DFT results

compound, symmetry, theory, bulk modulus [GPa]
Nb6SnBi, Pm-3, DFT (r2SCAN), 169
Ni9CuAl2, P4/mmm, DFT (r2SCAN), 203
Y2SiB3, Fmmm, DFT (r2SCAN), 146
Sr2Pd4GaSn3, P-4m2, DFT (r2SCAN), 82
Sc2Pt4GaSi, Amm2, DFT (r2SCAN), 177
YFeNi4, Cmmm, DFT (r2SCAN), 155
Mg3NiO4, Pm-3m, r2SCAN+U, 175
CrP2, C2/m, DFT (r2SCAN), 179
SrZnAs2O7, P21/c, DFT (r2SCAN), 62
Ta5Cu4Si4, I4/m, DFT (r2SCAN), 210
Ca2IrCuGa, Imm2, DFT (r2SCAN), 74
La8Rh2C, C2/m, DFT (r2SCAN), 20
Ca2ZnRhO6, C2/m, DFT (r2SCAN), 149
Ca3RhSn, Fmmm, DFT (r2SCAN), 44
CaIrN, P4_2/mmc, DFT (r2SCAN), 120
CaNi3P2, C2/m, DFT (r2SCAN), 132